{"formula": "SiH2IF", "sg": "P21/m", "xc": "r²SCAN+D4", "magnetic moment per atom [μ_B/atom]": 0.0}
{"formula": "Rb2Mn3Se4", "sg": "Ibam", "xc": "DFT-PBE", "magnetic moment per atom [μ_B/atom]": 0.0}
{"formula": "Y2Mn6O9", "sg": "C2/m", "xc": "DFT-r2SCAN", "magnetic moment per atom [μ_B/atom]": 0.0}
{"formula": "NaRuO3", "sg": "Fd-3m, cubic", "xc": "DFT-r2SCAN", "magnetic moment per atom [μ_B/atom]": 0.0}
{"formula": "NaGa2", "sg": "Imma, orthorhombic", "xc": "DFT-r2SCAN", "magnetic moment per atom [μ_B/atom]": 0.0}
{"formula": "Ba2SiSe4", "sg": "P21/m", "xc": "HSEsol", "magnetic moment per atom [μ_B/atom]": 0.0}
{"formula": "Na3UN3", "sg": "Pm-3m, cubic", "xc": "DFT-PBE", "magnetic moment per atom [μ_B/atom]": 0.0}
{"formula": "NaRhIn2", "sg": "Cmcm", "xc": "DFT-r2SCAN", "magnetic moment per atom [μ_B/atom]": 0.0}
{"formula": "Li17Cr7O24", "sg": "C2, monoclinic", "xc": "DFT-r2SCAN", "remark": "the magnetic order is undecided", "magnetic moment per atom [μ_B/atom]": 0.2}
{"formula": "YCuGe", "sg": "P-6m2, hexagonal", "xc": "DFT-r2SCAN", "magnetic moment per atom [μ_B/atom]": 0.0}
{"formula": "UNpTiO6", "sg": "Pc, monoclinic", "xc": "DFT-r2SCAN", "remark": "the magnetic order is undecided", "magnetic moment per atom [μ_B/atom]": 0.6}
{"formula": "Th2Bi", "sg": "P4/nmm, tetragonal", "xc": "r²SCAN+rVV10", "magnetic moment per atom [μ_B/atom]": 0.0}